First-principles data

According to PBEsol, tetragonal AsGaInP [P-4m2] ((001) biaxial strain, ε = +1.5%) has an electron effective mass of 0.03 m_e.

At the PET-OMat-S+D3(BJ) (machine-learned potential) level, w-aluminum nitride (+1.2% uniaxial deformation along [11-20]) shows an energy relative to the unstrained cell of 1.584 meV/atom and a uniaxial stress, positive in tension of 3.862 GPa.

According to PBE+D3(BJ), tetragonal AgIn2Sn2 [I4mm] ((001) biaxial strain, ε = -1.5%) has a volume of 24.5 Å³/atom.

According to PW91, ScGe2TaO6 [Fm-3m] (at 8 GPa) has a volume of 12.5 Å³/atom.

According to r2SCAN, orthorhombic P2S6Zr [Fdd2] has a density of 2.284 g/cm³, a mean distance to the nearest neighbour of 2.080 Å, a lattice constant a of 7.940 Å, a lattice constant b of 11.53 Å, a lattice constant c of 21.95 Å and a mean distance from the Zr site to its 6 nearest neighbours of 2.576 Å.

At the LDA level, Al2CS [P3m1] shows a theoretical smallest direct gap of 2.340 eV.

According to PBE, orthorhombic AsK4Li2P [Amm2] ((001) biaxial strain, ε = -3%) has a longest distance from Li to its first shell of neighbours of 2.487 Å and a strain normal to the (001) plane of 2.057 %.

According to MACE-MPA-0 (machine-learned potential), trigonal GeSi2 [P-3m1] ((0001) biaxial strain, ε = +3.6%) has an energy relative to the unstrained cell of 28.06 meV/atom and a mean in-plane stress, positive in tension of 5.457 GPa.

According to optB88-vdW, orthorhombic InMn3SbTi3 [Amm2] ((001) biaxial strain, ε = +1.6%) (remark: doubtful) has a density of states within about 0.2 eV of the Fermi level of 0.859 states/eV per atom, a spin polarisation near the Fermi level of -17.33 % and a largest spin moment on one atom of 2.473 μB.

At the vdW-DF-cx level, GaAlAs2 [Cm] shows a hole mass (harmonic mean over directions) of 0.173 m_e.

According to r²SCAN+rVV10, trigonal Au3Bi3In2Sn [P3m1] has a density of states within about 0.2 eV of the Fermi level of 0.390 states/eV per atom.

According to LDA, HfSi2O6 [C222] has a density of 3.662 g/cm³, a mean distance to the nearest neighbour of 1.648 Å, a lattice constant a of 5.154 Å, a lattice constant b of 9.771 Å, a lattice constant c of 5.955 Å and a mean distance from the Hf site to its 4 nearest neighbours of 1.917 Å.